DFT results

HISS gives OH-decorated Ge dangling bond with three Ge back-bonds near the HfO2/Ge(001) interface (distance from interface 2 0.6 Å, within Ge, underside (001) face adjoining HfO2) (remark: one site in one model; the site was built around H, so may be tight; a lower structure may be missing; the passivant also bonds to other atoms; a nearby site is lower; a lower state of another sort isn't counted; its depth differs with its charge; not checked against measurements) a passivation energy with atoms taken from or released to O2 and H2 molecules, EF at mid-gap of Ge (negative exothermic) of -3.89 eV and an energy change on passivation by H2O, giving off 1/2 H2, with the Fermi level at the centre of the germanium band gap (negative if energy is released) of -1.13 eV.